| formula | space group | theory | result |
|---|---|---|---|
| Li₅TaO₅ | C2/m, No. 12 | r2SCAN meta-GGA | elastic constant C44 60.8 GPa; elastic constant C55 56.4 GPa; elastic constant C66 92.8 GPa; elastic constant C15 1.4 GPa; elastic constant C25 16.6 GPa; elastic constant C35 -12.4 GPa |
| Mg₄Pd₃Au₂ | C2/m, No. 12 | r2SCAN meta-GGA | elastic constant C11 151 GPa; elastic constant C12 93.6 GPa; elastic constant C13 70.5 GPa; elastic constant C22 148 GPa; elastic constant C23 80.7 GPa; elastic constant C33 174 GPa |